PET-OMat-S (machine-learned potential) gives the cobalt iridium carbide Co₃IrC (Pm3̄m, no. 221) (remark: doubtful: the cell and its end members may not have kept one structure) a mixing energy relative to Co₄C and Ir₄C in the Pm3̄m structure of -28.95 meV atom⁻¹.

optB88-vdW predicts that the cobalt iridium carbide Co₂Ir₂C (P4/mmm, no. 123) (remark: doubtful: it includes the strain energy of another functional's geometry) has a mixing energy relative to Co₄C and Ir₄C in the Pm3̄m structure of -51.83 meV atom⁻¹.

PET-OMat-S (machine-learned potential) gives CoIr3C (P4/mmm) (remark: doubtful: the cell and its end members may not have kept one structure) a mixing energy relative to Co₄C and Ir₄C in the Pm3̄m structure of -51.33 meV atom⁻¹.